| crystal | case | theory | remark | percentage elongation of the most stretched Mo-O bond of the adsorbate [%] |
|---|---|---|---|---|
| hydroxylated m-ZrO2(-111) surface (4.5 bridging OH/nm²) | bis(acetylacetonato)dioxomolybdenum adsorbed, 1.33 nm² supercell | r²SCAN+rVV10 | includes a rearrangement of the surface | 10 |